| formula | case | functional | remark | median of the other sites' energies referenced to the most stable site [eV] |
|---|---|---|---|---|
| one additional S atom incorporated in an amorphous Ta₂N matrix | mean over cells | r²SCAN on a learned potential's geometries | a learned potential made the glass; too high, as those sites weren't relaxed in DFT | 3.36 |
| one additional C atom incorporated in an amorphous Ta₅₀N₃₂O₁₈ matrix | mean over cells | r²SCAN on a learned potential's geometries | a learned potential made the glass; too high, as those sites weren't relaxed in DFT | 4.18 |
| one additional F atom incorporated in an amorphous Cu₅₀Ta₅₀ matrix | mean over cells | r²SCAN on a learned potential's geometries | a learned potential made the glass; too high, as those sites weren't relaxed in DFT | 1.29 |
| an extra H atom in amorphous Ta75Si25 | mean over cells | r²SCAN on a learned potential's geometries | a learned potential made the glass; too high, as those sites weren't relaxed in DFT | 0.45 |
| one additional C atom incorporated in an amorphous Ta₅₀C₂₅N₂₅ matrix | mean over cells | r²SCAN on a learned potential's geometries | a learned potential made the glass; too high, as those sites weren't relaxed in DFT | 3.04 |
| one additional Cl atom incorporated in an amorphous Ta₇₅Si₂₅ matrix | mean over cells | r²SCAN on a learned potential's geometries | a learned potential made the glass; too high, as those sites weren't relaxed in DFT | 1.94 |